## normal spinel MgAl₂O₄, P substituting for Mg
DFT (r2SCAN) results
Bader charge on P for defect charge state q = +3: 3.87 e
Bader charge on P for defect charge state q = +1: 2.27 e
Bader charge on P for defect charge state q = 0: 1.21 e
Bader charge on P for defect charge state q = -1: 0.56 e